Calculated properties

According to DFT-HSE06, Ni substituting for Al in aluminum arsenide (remark: less sure for a partly filled d or f shell; this method missed its lab check) has a (0/−) CTL above the VBM of 0.53 eV and a (0/−) CTL below the CBM of 1.55 eV.